clean (0001) facet of Ru, tetrakis(dimethylamido)hafnium adsorbed on a full inhibitor layer of trimethylamine (bound by NMe3 → C3H8N* + ½ H2; 3.2 per nm²), less one molecule per cell,, 1.57 nm² cell by r2SCAN+rVV10 → shortest distance from the molecule's H to the surface's Ru 2.32 Å, height of the precursor's Hf above the undisturbed layer's top heavy atom 2.7 Å, net Bader charge of the adsorbed molecule -0.04 e